First-principles data

Task: estimate the DFT (r2SCAN) result for trigonal ClFeKO6 (P312) (external pressure of 5 GPa).
Answer: volume per atom 12 Å³ per atom

Task: estimate the DFT (r2SCAN) result for monoclinic O16SeSr2TeV4 (C2/m) (+1.5% axial strain in the [100] direction).
Answer: cell parameter a 17.07 angstrom, b-axis lattice constant 5.699 angstrom, unit cell dimension c 8.661 angstrom, density 3.807 g/cc, avg. NN distance rNN 1.805 angstrom and shortest O nearest-neighbour distance 1.646 angstrom

Task: estimate the HISS result for monoclinic BrIK (Cm).
Answer: computed Eg 2.0 eV

Q: What does LDA+U give for monoclinic Ag2Co2O6Te (C2/m)?
A: The total magnetic moment per atom is 0.5 μB/atom.

When SiO2 (phase not stated) is measured, the band gap is 9.0 eV (indirect).
Q: What does PBEsol+D3(BJ) give for fluorite-type silicon dioxide (Fm-3m)?
A: The computed Eg is 1.9 eV.

Q: What does PBEsol+DMFT give for trüstedtite (trinickel tetraselenide)?
A: The max. long-lived d moment (PM state) is 0.121 Bohr magnetons, the largest instantaneous d-electron local moment is 1.091 Bohr magnetons and the quasiparticle mass enhancement 1/Z is 1.294.

Task: estimate the DFT (LDA) result for monoclinic MnSb4Se7 (C2/m) (uud spin arrangement).
Answer: maximum atom-resolved spin moment 4.276 Bohr magnetons

Q: What does DFT (r2SCAN) give for orthorhombic Ba3Ge2Si2 (Immm)?
A: The ΔHf is -0.6 eV/atom.

Q: What does DFT (LDA) give for tetragonal PPt2 (P4/mmm)?
A: The mean density of states in a window of roughly ±0.4 eV centred on EF is 0.372 states/eV per atom.

Task: estimate the optB88-vdW result for tetragonal Ca2Ge3Ir4Zn (P-4m2) (remark: doubtful: it includes the strain energy of another functional's geometry).
Answer: ΔHf -0.6 eV/atom

Task: estimate the PBEsol+SOC result for monoclinic Cr5RbS8 (C2/m) ((001) biaxial strain, ε = +1.5%).
Answer: maximum atom-resolved spin moment 2.934 Bohr magnetons and highest atom-resolved orbital moment mL in absolute value 0.022 Bohr magnetons

Q: What does EAM (force field) give for FePt6Cu (P4/mmm)?
A: The bulk elastic modulus is 269 GPa.